Computed values

Mn2 Ni1 P6 (space group No. 58) by DFT-PBE → shear elastic modulus 123 GPa, modulus of elasticity in tension 294 GPa
O5 U2 (space group No. 65) by r²SCAN+rVV10 → shear elastic modulus 45 GPa, modulus of elasticity in tension 124 GPa
Na2Ti3O7 (space group P21/m) by r²SCAN+rVV10 → shear elastic modulus 47 GPa, modulus of elasticity in tension 124 GPa
Al3 Ni2 Sc3 Zn1 (space group No. 174) by DFT-r2SCAN → shear elastic modulus 49 GPa, modulus of elasticity in tension 128 GPa
H4 Nb1 Sc1 (space group No. 123) by DFT-r2SCAN → shear elastic modulus 39 GPa, modulus of elasticity in tension 106 GPa
ZrCuGe2 (space group P4/nmm) by DFT-r2SCAN → shear elastic modulus 79 GPa, modulus of elasticity in tension 195 GPa
Na2NiF4 (space group I4/mmm) by r²SCAN+rVV10 → shear elastic modulus 31 GPa, modulus of elasticity in tension 81 GPa
double perovskite Sr₂AlTaO₆ by DFT-PBE → shear elastic modulus 106 GPa, modulus of elasticity in tension 262 GPa
CaRhIn2 (space group Cmcm) by DFT-r2SCAN → shear elastic modulus 25 GPa, modulus of elasticity in tension 66 GPa
h-TiAl₂ by DFT-PBE → shear elastic modulus 80.9 GPa, modulus of elasticity in tension 195 GPa
Al3 Ni5 (space group No. 229) by DFT-r2SCAN → shear elastic modulus 56.4 GPa, modulus of elasticity in tension 154 GPa [measured: Al3 Ni5 (Cmmm): Young's modulus = 196 GPa]
As1 Na1 Ni1 (space group No. 194) by DFT-r2SCAN → shear elastic modulus 21 GPa, modulus of elasticity in tension 55 GPa
Li4Pd2PbSi (space group P-4m2) by DFT-r2SCAN → shear elastic modulus 31 GPa, modulus of elasticity in tension 80 GPa
Gd1 Pt3 (space group No. 221) by DFT-PBE → shear elastic modulus 66 GPa, modulus of elasticity in tension 175 GPa
Au3 Bi2 Cs3 (space group No. 166) by r²SCAN+rVV10 → shear elastic modulus 7 GPa, modulus of elasticity in tension 20 GPa
B2 Ir1 W2 (space group No. 58) by DFT-r2SCAN → shear elastic modulus 163 GPa, modulus of elasticity in tension 423 GPa
2H-LiNbS₂ (space group No. 194) by DFT-r2SCAN → shear elastic modulus 61.5 GPa, modulus of elasticity in tension 149 GPa
B2 YAu by DFT-r2SCAN → shear elastic modulus 35 GPa, modulus of elasticity in tension 93 GPa
gamma-ZrH by DFT-PBE → shear elastic modulus 26 GPa, modulus of elasticity in tension 72 GPa
Hg6B8O15 (space group P2/c) by r²SCAN+rVV10 → shear elastic modulus 19 GPa, modulus of elasticity in tension 49 GPa
B4 Ti1 V1 (space group No. 71) by DFT-r2SCAN → shear elastic modulus 262.9 GPa, modulus of elasticity in tension 599 GPa
MoN2 (space group P63/mmc) by DFT-r2SCAN → shear elastic modulus 217 GPa, modulus of elasticity in tension 539 GPa
Cl3 O1 Re1 (space group No. 14) by r²SCAN+rVV10 → shear elastic modulus 7 GPa, modulus of elasticity in tension 19 GPa
Gd1 Os2 Si2 (space group No. 139) by DFT-r2SCAN → shear elastic modulus 90.9 GPa, modulus of elasticity in tension 232 GPa
YbAuAs (space group P-62m) by DFT-r2SCAN → shear elastic modulus 32 GPa, modulus of elasticity in tension 85 GPa
Pb2Hg3CrO8 (space group P21/c) by r²SCAN+rVV10 → shear elastic modulus 19 GPa, modulus of elasticity in tension 51 GPa
cubic Laves phase LuIr₂ by DFT-r2SCAN → shear elastic modulus 101 GPa, modulus of elasticity in tension 265 GPa
B2 Co1 Fe1 Nb2 (space group No. 26) by DFT-r2SCAN → shear elastic modulus 163 GPa, modulus of elasticity in tension 404 GPa
Cu1 Lu1 Si1 (space group No. 187) by DFT-r2SCAN → shear elastic modulus 62 GPa, modulus of elasticity in tension 154 GPa
Co2 Sc1 Si2 (space group No. 129) by DFT-r2SCAN → shear elastic modulus 66 GPa, modulus of elasticity in tension 176 GPa
stannite Cu₂MnSnSe₄ by DFT-r2SCAN → shear elastic modulus 21 GPa, modulus of elasticity in tension 57 GPa
YCoO3 (space group Pnma) by r²SCAN+U → shear elastic modulus 111 GPa, modulus of elasticity in tension 285 GPa